a freestanding anatase (I41/amd) TiO2 (101) slab with 4 cation layers (2 × (NH in place of O) per 39 Å² on each face, 2×1 supercell) was studied in PBEsol on r²SCAN+rVV10 geometries (remark: not checked against measurements; these methods wrongly put other TiO2 phases below rutile), where its energy relative to the bulk rutile (P42/mnm) phase and free NH3 and H2O at 0 K equals 327.2 meV per cation and its parent-crystal energy referenced to the bulk P42/mnm rutile phase equals -63.4 meV per cation.